- Si(100)-(2×1), with one F on each dimer atom, one impact of a neutral 5 eV Cl atom, incident along the normal, aimed at a point 0.1 Å from the highest Si atom, on a line that passes 0.59 Å from F 1.5 Å above the top and 0.10 Å from Si at the top, slab at 0 K: RPBE on r²SCAN geometries (remark: not checked against measurements; one trajectory, not a mean) net energy change after the Cl impact: relaxed slab with the Cl plus whatever left it at rest, minus pristine slab plus free Cl -1.60 eV
- β-Si3N4(0001) with 6.0 F and 6.0 NH per nm², one impact of a neutral 50 eV Ar atom, incident along the normal, on a line that passes 0.15 Å from H 0.7 Å above the top and 0.52 Å from N 0.2 Å below the top, slab at 0 K: PBEsol on r²SCAN geometries (remark: not checked against measurements; one trajectory, not a mean) permanent energy change of the relaxed substrate and any sputtered or scattered species at rest, referenced to the unbombarded substrate and free projectile 5.05 eV
- bare Si0.5Ge0.5(100), with buckled dimers (p(2×2)), one impact of a neutral 15 eV Ar atom, incident along the normal, aimed at a point 0.1 Å from the highest atom, which is Ge, on a line that passes 0.09 Å from Ge at the top and 1.84 Å from Ge 1.7 Å below the top, slab at 0 K: RPBE on r²SCAN geometries (remark: not checked against measurements; the slab is thin for this impact; not converged with the k-mesh; one trajectory, not a mean) permanent energy change of the relaxed substrate and any sputtered or scattered species at rest, referenced to the unbombarded substrate and free projectile 3.33 eV